{"formula": "bcc elemental tantalum", "case": "(110) in-plane biaxial strain of +3%", "xc": "PBEsol+SOC", "electronic density of states near the Fermi level (within about 0.2 eV) [states/eV per atom]": 1.509, "⟨vF⟩ [10⁵ m/s]": 5.331}
{"formula": "tantalum disulphide (TaS₂)", "case": "ultrathin sheet, +4% equibiaxial in-plane strain", "xc": "PBEsol", "electronic density of states near the Fermi level (within about 0.2 eV) [states/eV per atom]": 0.812, "energy difference ΔE with respect to the unstrained lattice [meV atom⁻¹]": 47.26, "mean normal membrane stress (tension positive) [N/m]": 5.627}